{"formula": "Ni9Pd2B10", "sg": "#12", "xc": "DFT-r2SCAN", "modulus of elasticity in shear [GPa]": 101, "elastic modulus [GPa]": 266}
{"formula": "Cu2Mg10Zn13Te24", "sg": "#6", "xc": "DFT-r2SCAN", "modulus of elasticity in shear [GPa]": 19, "elastic modulus [GPa]": 49}